Simulation summary

MgNaSb (P4/nmm), -2.4% (001) biaxial strain | PBEsol | calculated band gap: 0.9 eV
TiSi2O6 (C222), -2.4% biaxial strain in the (100) plane | LDA | calculated band gap: 4.4 eV
GeBi3SbTe7 (P3m1), -2.25% biaxial strain in the (0001) plane, other dimensions held | HSE06@PBE (remark: doubtful: the step to a band edge, which was taken from another method's bands, may not hold here) | calculated band gap: 0.6 eV
AuCuSn₂ (Imm2), -1% uniaxial strain parallel to [010] | optB88-vdW | calculated band gap: 0.0 eV
willemite-II silicon nitride, -1% (111) biaxial strain | GFN1-xTB (tight binding) | calculated band gap: 4.6 eV [experiment: unstrained Si3N4 (amorphous): band gap = 5.0 eV (stoichiometric)]
As₂Ge₂Te₅ (P3̄m1), -1% uniaxial strain parallel to [112̄0] | HSE06@PBE (remark: doubtful: the step to a band edge, which was taken from another method's bands, may not hold here) | calculated band gap: 0.5 eV
SnSi5Ge6 (Pm), +1.6% uniaxial strain along [100] | HSE06@PBE | calculated band gap: 0.7 eV
IrCS4 (P21/c), +1.5% uniaxial strain along [100] | PBEsol | calculated band gap: 0.0 eV
GeMgO₄Zn (I2₁2₁2₁), ε = +2.4% along [010], all other strain components zero | HSE06@PBE | calculated band gap: 4.1 eV
ordered InP₀.₂As₀.₈ (I4̄), -1% uniaxial strain parallel to [100] | PBE+D3(BJ) | calculated band gap: 0.0 eV
HgCdSe2 (P3m1) | TASK | calculated band gap: 0.7 eV
ordered MoS₀.₅Se₁.₅ (P3m1), +1% (0001) biaxial strain | HSE06@PBE | calculated band gap: 1.1 eV